At the DFT-HSE06 level, CaLaAgSe3 (space group #11) shows a computed band gap of 1.61 eV. At the DFT-HSE06 level, La3PAs2 (space group #71) (remark: doubtful: the gap is so narrow that the bands may be crossed or inverted) shows a computed band gap of 0.03 eV. At the rVV10 level, InGa3Te2S2 (space group #8) shows a computed band gap of 0.00 eV. According to DFT-PBEsol, HfZr3O8 (space group P422) has a computed band gap of 3.83 eV. According to DFT-HSE06, a (0001) thin film of La2Pt6Zn (thickness ≈ 12 Å, indices referred to the ordered cell, Ni substituted for the outermost Pt) has a computed band gap of 0.00 eV. According to r2SCAN+rVV10, Nb2MnSi2 (100) (space group #127) (12.6 Å thick layer) (remark: not the ground state) has a computed band gap of 0.00 eV. At the DFT-HSE06 level, WMo2CrN4 (space group P-6m2) shows a computed band gap of 0.00 eV. At the DFT-HSE06 level, the (010) surface of Nb3As2P (space group Imm2) (15.2 Å film) shows a computed band gap of 0.00 eV. At the PBE0-1/3 level, Hf3ZrSe8 (space group R-3m) shows a computed band gap of 2.14 eV. At the DFT-HSE06 level, HfTi2Se (110) (space group #63) (9.9 Å thick layer) shows a computed band gap of 0.00 eV. At the DFT-HSE06 level, ordered Sr0.5Ca0.5O2 (010) (space group #12) (7.1 Å thick layer) shows a computed band gap of 3.64 eV. In experiments on bulk Ti (P63/mmc), the band gap is 0 eV (a metal, no gap). At the DFT-HSE06 level, the (10-11) surface of α-Ti (space group P63/mmc) (6.6 Å film) shows a computed band gap of 0.00 eV.